Simulation summary

AgInSe2 (R-3m), Hg substituting for Ag, 1 in 7 by r2SCAN => near-Fermi-level density of states (DOS, window half-width ≈ 0.4 eV) 0.248 states/eV per atom
Ba<sub>2</sub>Ru<sub>7</sub>O<sub>18</sub> (P-1, no. 2), Mn<sub>Ru</sub> (site 3 of 4), 1-in-7 replacement by r2SCAN (remark: doubtful) => spin polarization P close to the Fermi level -30.82 %, total magnetic moment per cell 7.051 μB, highest spin moment of any atom 2.535 μB
SnAsTe<sub>3</sub>, P<sub>As</sub> in a sheet, 1-in-7 replacement by r2SCAN (remark: doubtful: the cells may differ in a second way, such as a distortion that only some of them made, so their differences needn't come from the stated change) => E<sub>vac</sub> − E<sub>F</sub> 5.0 eV
Sc<sub>2</sub>HfZn<sub>6</sub> (P6/mmm, no. 191), Hf<sub>Sc</sub><sup>×</sup>, 27-atom cell, chemical potentials of the pure elements by r2SCAN => E<sub>f</sub> 0.4 eV
CuFeSb (R-3m, no. 166), Li<sub>Cu</sub> (6-fold site), 1-in-8 replacement by SOGGA => near-Fermi-level density of states (DOS, window half-width ≈ 0.4 eV) 0.752 states/eV per atom, spin polarization P close to the Fermi level -42.03 %, total magnetic moment per cell 14.06 μB, highest spin moment of any atom 1.904 μB
Au<sub>3</sub>CuIn<sub>2</sub>Sn<sub>6</sub>(10-10) surface (P-3m1, no. 164), 11.4 Å thin film by r2SCAN => E<sub>vac</sub> − E<sub>F</sub> 4.3 eV
Sr<sub>2</sub>AgBi (Fm-3m, no. 225), V<sub>Sr</sub><sup>×</sup>, 32-atom cell, chemical potentials of the pure elements by GAM => E<sub>f</sub> 1.6 eV
CaY<sub>2</sub>Ru(110) surface (P4/mmm, no. 123), 12.0 Å thin film by LDA (remark: doubtful: it includes the strain energy of another functional's geometry) => surface energy 1.0 J/m2